Simulation summary

Within r2SCAN + Landauer transport, Ni substituting for Al at the Σ5 (310)[001] symmetric tilt grain boundary in L12 Al3Sc (0.95 solute atoms per nm²) (remark: this method missed its lab check on pure metals' clean boundaries; may not be converged) is found to have a solute-induced increase in specific grain boundary resistance of 0.060 fΩ m², a Sharvin-corrected specific resistance of 1.85 fΩ m², a mean electron reflectivity of 51.7 % and a Landauer conductance per unit area of 0.2794 ×10¹⁵ S/m².